{"formula": "Ca2BN2F", "sg": "Pnma", "case": "electrons", "xc": "HSE06 + spin-orbit coupling", "highest power factor over relaxation time (with a coefficient of at least 100 microvolt per K, 600 K) [×10¹⁰ W/(m K² s)]": 28}
{"formula": "S2 Sc1 Tl1", "sg": "P63/mmc, No. 194", "case": "holes", "xc": "r2SCAN + spin-orbit coupling", "remark": "The undoped crystal's own electrons and holes change the coefficient by 10 μV/K or more up to 10¹⁸ per cm³ at 900 K, and the second set's often at heavier doping and lower temperature too. Those values hang on the gap, and on giving electrons and holes the same relaxation time. r2SCAN usually makes a gap too narrow. HSE06 gives these bands a gap of 1.27 eV", "highest power factor over relaxation time (900 K) [×10¹⁰ W/(m K² s)]": 16}
{"formula": "C6 Cs2 Fe1 Mg1 N6", "sg": "Fm-3m, No. 225", "case": "electrons", "xc": "HSE06 + spin-orbit coupling", "highest power factor over relaxation time (300 K) [×10¹⁰ W/(m K² s)]": 17, "highest power factor over relaxation time (600 K) [×10¹⁰ W/(m K² s)]": 49, "highest power factor over relaxation time (900 K) [×10¹⁰ W/(m K² s)]": 71}
{"formula": "Cd2 Hg1 O3", "sg": "Imm2, No. 44", "case": "electrons", "xc": "HSE06 + spin-orbit coupling", "highest power factor over relaxation time (300 K) [×10¹⁰ W/(m K² s)]": 0.99}
{"formula": "Ba2HfSe2S2", "sg": "I4/mmm", "case": "holes", "xc": "r2SCAN + spin-orbit coupling", "remark": "The undoped crystal's own electrons and holes change the coefficient by 10 μV/K or more up to 10¹⁹ per cm³ at 900 K, and the second set's often at heavier doping and lower temperature too. Those values hang on the gap, and on giving electrons and holes the same relaxation time. r2SCAN usually makes a gap too narrow. HSE06 gives these bands a gap of 1.27 eV", "highest power factor over relaxation time (with a coefficient of at least 100 microvolt per K, 300 K) [×10¹⁰ W/(m K² s)]": 16}
{"formula": "Bi1 F5 N2", "sg": "Immm, No. 71", "case": "holes", "xc": "HSE06 + spin-orbit coupling", "remark": "The holes are so heavy that they may hop rather than move in bands, which the calculation assumes", "highest power factor over relaxation time (300 K) [×10¹⁰ W/(m K² s)]": 15, "highest power factor over relaxation time (600 K) [×10¹⁰ W/(m K² s)]": 15, "highest power factor over relaxation time (900 K) [×10¹⁰ W/(m K² s)]": 14}
{"formula": "SrHg2Sn2", "sg": "C2/m", "case": "electrons", "xc": "r2SCAN + spin-orbit coupling", "remark": "The undoped crystal's own electrons and holes change the coefficient by 10 μV/K or more up to 10²¹ per cm³ at 300 K, up to 10²¹ at 600 K and up to 10²¹ at 900 K, and the second set's often at heavier doping and lower temperature too. Those values hang on the overlap, and on giving electrons and holes the same relaxation time. r2SCAN can close a real gap", "highest power factor over relaxation time (900 K) [×10¹⁰ W/(m K² s)]": 2.4}
{"formula": "Cd1 Mg4 Te5", "sg": "P3m1, No. 156", "case": "electrons", "xc": "HSE06 + spin-orbit coupling", "highest power factor over relaxation time (with a coefficient of at least 100 microvolt per K, 900 K) [×10¹⁰ W/(m K² s)]": 4.3}
{"formula": "anti-Ruddlesden-Popper Ba4Sb2O", "sg": "I4/mmm", "case": "electrons", "xc": "r2SCAN + spin-orbit coupling", "remark": "The undoped crystal's own electrons and holes change the coefficient by 10 μV/K or more up to 10¹⁸ per cm³ at 900 K, and the second set's often at heavier doping and lower temperature too. Those values hang on the gap, and on giving electrons and holes the same relaxation time. r2SCAN usually makes a gap too narrow. HSE06 gives these bands a gap of 0.95 eV", "highest power factor over relaxation time (600 K) [×10¹⁰ W/(m K² s)]": 12, "highest power factor over relaxation time (900 K) [×10¹⁰ W/(m K² s)]": 25}
{"formula": "Al2 Mg1 O16 Si6", "sg": "P1, No. 1", "case": "holes", "xc": "HSE06 + spin-orbit coupling", "remark": "The holes are so heavy that they may hop rather than move in bands, which the calculation assumes", "highest power factor over relaxation time (300 K) [×10¹⁰ W/(m K² s)]": 3.1, "highest power factor over relaxation time (600 K) [×10¹⁰ W/(m K² s)]": 3.1}
{"formula": "Ca1 F4 La2 S2", "sg": "I4/mmm, No. 139", "case": "holes", "xc": "HSE06 + spin-orbit coupling", "highest power factor over relaxation time (with a coefficient of at least 100 microvolt per K, 300 K) [×10¹⁰ W/(m K² s)]": 7.6}
{"formula": "O6 Pb1 Ti2", "sg": "C2/m, No. 12", "case": "holes", "xc": "HSE06 + spin-orbit coupling", "highest power factor over relaxation time (300 K) [×10¹⁰ W/(m K² s)]": 22, "highest power factor over relaxation time (600 K) [×10¹⁰ W/(m K² s)]": 46, "highest power factor over relaxation time (900 K) [×10¹⁰ W/(m K² s)]": 62}
{"formula": "As2 Ge2 Se5", "sg": "P-3m1, No. 164", "case": "electrons", "xc": "HSE06 + spin-orbit coupling", "highest power factor over relaxation time (300 K) [×10¹⁰ W/(m K² s)]": 19, "highest power factor over relaxation time (600 K) [×10¹⁰ W/(m K² s)]": 60}
{"formula": "Sc2GeO5", "sg": "C2/c", "case": "holes", "xc": "HSE06 + spin-orbit coupling", "highest power factor over relaxation time (300 K) [×10¹⁰ W/(m K² s)]": 9.8, "highest power factor over relaxation time (600 K) [×10¹⁰ W/(m K² s)]": 11, "highest power factor over relaxation time (900 K) [×10¹⁰ W/(m K² s)]": 11}
{"formula": "Ba2 F6 Mg1", "sg": "I4/mmm, No. 139", "case": "electrons", "xc": "HSE06 + spin-orbit coupling", "highest power factor over relaxation time (300 K) [×10¹⁰ W/(m K² s)]": 3.9, "highest power factor over relaxation time (600 K) [×10¹⁰ W/(m K² s)]": 14, "highest power factor over relaxation time (900 K) [×10¹⁰ W/(m K² s)]": 26}
{"formula": "Bi2MgF12", "sg": "P-1", "case": "holes", "xc": "HSE06 + spin-orbit coupling", "remark": "The holes are so heavy that they may hop rather than move in bands, which the calculation assumes", "highest power factor over relaxation time (300 K) [×10¹⁰ W/(m K² s)]": 6.6, "highest power factor over relaxation time (600 K) [×10¹⁰ W/(m K² s)]": 9.1, "highest power factor over relaxation time (900 K) [×10¹⁰ W/(m K² s)]": 8.8}